{"formula": "YOF (yttrium oxide fluoride)", "sg": "F-43m", "case": "lattice fixed to that of LaOF", "xc": "r2SCAN meta-GGA", "mean distance to the nearest neighbour [Å]": 2.484, "mean distance from the Y site to its 8 nearest neighbours [Å]": 2.484}
{"formula": "ZrV2S5Te", "sg": "P3m1", "case": "lattice fixed to that of V2MoS5Te", "xc": "r2SCAN+D3(BJ)", "mean distance to the nearest neighbour [Å]": 2.432, "mean distance from the Zr site to its 6 nearest neighbours [Å]": 2.496}
{"formula": "MgAl2O4", "sg": "Cmcm", "case": "+1% uniaxial strain along [001], other dimensions held", "xc": "r2SCAN meta-GGA", "mean distance to the nearest neighbour [Å]": 1.905, "shortest distance from Mg to its first shell of neighbours [Å]": 2.020, "longest distance from Mg to its first shell of neighbours [Å]": 2.207}
{"formula": "Al3Ir2Sc", "sg": "P6/mmm", "case": "lattice fixed to that of YIr2Al3", "xc": "r2SCAN meta-GGA", "mean distance to the nearest neighbour [Å]": 2.652, "mean distance from the Sc site to its 18 nearest neighbours [Å]": 3.288}
{"formula": "Si3Ni2", "sg": "Immm", "case": "lattice fixed to that of Al3Ni2", "xc": "r2SCAN meta-GGA", "mean distance to the nearest neighbour [Å]": 2.389, "mean distance from the Si site to its first shell of neighbours [Å]": 2.654}
{"formula": "ZrHfB4", "sg": "Immm", "case": "lattice fixed to that of HfTaB4", "xc": "r2SCAN meta-GGA", "mean distance to the nearest neighbour [Å]": 2.018, "mean distance from the Zr site to its 12 nearest neighbours [Å]": 2.468}
{"formula": "AlB2-type ZrB2", "sg": "P6/mmm", "case": "+1.5% shear strain between [0001] and [1-100]", "xc": "r2SCAN meta-GGA", "mean distance to the nearest neighbour [Å]": 2.062, "shortest distance from B to its first shell of neighbours [Å]": 1.829, "longest distance from B to its first shell of neighbours [Å]": 1.829}
{"formula": "Cr2LaSi2C", "sg": "P4/mmm", "case": "+1% [001] uniaxial strain, lateral dimensions fixed", "xc": "r2SCAN meta-GGA", "mean distance to the nearest neighbour [Å]": 2.275, "shortest distance from Si to its first shell of neighbours [Å]": 2.453, "longest distance from Si to its first shell of neighbours [Å]": 3.165}
{"formula": "Ga5N3As2", "sg": "R3m", "case": "lattice fixed to that of Ga5N3P2", "xc": "r2SCAN meta-GGA", "mean distance to the nearest neighbour [Å]": 2.039, "mean distance from the As site to its 4 nearest neighbours [Å]": 2.296}
{"formula": "cubic antiperovskite Sr3GeO", "case": "lattice fixed to that of Sr3SnO", "xc": "r2SCAN meta-GGA", "mean distance to the nearest neighbour [Å]": 2.787, "mean distance from the Ge site to its 12 nearest neighbours [Å]": 3.640}
{"formula": "Sn5S3Se2", "sg": "Immm", "case": "lattice fixed to that of Pb5S3Se2", "xc": "DFT (PBEsol)", "mean distance to the nearest neighbour [Å]": 2.960, "mean distance from the Sn site to its 6 nearest neighbours [Å]": 2.992}
{"formula": "AgOsO4", "sg": "I-4", "xc": "DFT (PBEsol)", "mean distance to the nearest neighbour [Å]": 1.833}
{"formula": "CdO", "sg": "Fm-3m", "case": "on the lattice of CaO", "xc": "r2SCAN meta-GGA", "mean distance to the nearest neighbour [Å]": 2.397, "mean distance from the Cd site to its 6 nearest neighbours [Å]": 2.397}
{"formula": "TlTeH", "sg": "P-1", "case": "+1.6% biaxial strain parallel to (100), zero out-of-plane strain", "xc": "rVV10", "mean distance to the nearest neighbour [Å]": 2.225, "shortest distance from H to its first shell of neighbours [Å]": 0.753, "longest distance from H to its first shell of neighbours [Å]": 0.753}
{"formula": "GaAl3P2Sb2", "sg": "R3m", "case": "+2.4% shear strain between [11-20] and [1-100]", "xc": "r2SCAN meta-GGA", "mean distance to the nearest neighbour [Å]": 2.461, "shortest distance from P to its first shell of neighbours [Å]": 2.368, "longest distance from P to its first shell of neighbours [Å]": 2.499}
{"formula": "SrIrGe3", "sg": "I4mm", "case": "on the lattice of SrNiGe3", "xc": "r2SCAN meta-GGA", "mean distance to the nearest neighbour [Å]": 2.565, "mean distance from the Ir site to its 5 nearest neighbours [Å]": 2.420}
{"formula": "GaMo4C2As", "sg": "P-6m2", "case": "lattice fixed to that of V4GaC2As", "xc": "r2SCAN meta-GGA", "mean distance to the nearest neighbour [Å]": 2.189, "mean distance from the Mo site to its 3 nearest neighbours [Å]": 2.067}
{"formula": "CaGeBr4", "sg": "C2/m", "case": "lattice fixed to that of CaGeCl4", "xc": "r2SCAN+rVV10", "mean distance to the nearest neighbour [Å]": 2.762, "mean distance from the Br site to its 3 nearest neighbours [Å]": 2.785}
{"formula": "Ga2In3Sc3N8", "sg": "P2/m", "case": "+2.4% biaxial strain parallel to (010), zero out-of-plane strain", "xc": "r2SCAN meta-GGA", "mean distance to the nearest neighbour [Å]": 2.233, "shortest distance from Sc to its first shell of neighbours [Å]": 2.230, "longest distance from Sc to its first shell of neighbours [Å]": 2.341}
{"formula": "AgNi2Sb", "sg": "Fm-3m", "case": "lattice fixed to that of Ni2CuSb", "xc": "r2SCAN meta-GGA", "mean distance to the nearest neighbour [Å]": 2.565, "mean distance from the Ag site to its 8 nearest neighbours [Å]": 2.565}
{"formula": "PbHfO4", "sg": "Pmmm", "case": "lattice fixed to that of HfSnO4", "xc": "r2SCAN meta-GGA", "mean distance to the nearest neighbour [Å]": 2.050, "mean distance from the Pb site to its 6 nearest neighbours [Å]": 2.094}
{"formula": "SnHfCu", "sg": "P63mc", "case": "lattice fixed to that of CuTiSn", "xc": "r2SCAN meta-GGA", "mean distance to the nearest neighbour [Å]": 2.636, "mean distance from the Hf site to its 14 nearest neighbours [Å]": 2.963}
{"formula": "Rh5Ti", "sg": "Cmmm", "case": "+2% [001] uniaxial strain, lateral dimensions fixed", "xc": "r2SCAN meta-GGA", "mean distance to the nearest neighbour [Å]": 2.682, "shortest distance from Ti to its first shell of neighbours [Å]": 2.674, "longest distance from Ti to its first shell of neighbours [Å]": 2.739}
{"formula": "Sr4SSe3", "sg": "Pmmm", "case": "lattice fixed to that of Ba4SSe3", "xc": "r2SCAN meta-GGA", "mean distance to the nearest neighbour [Å]": 3.271, "mean distance from the Sr site to its 6 nearest neighbours [Å]": 3.297}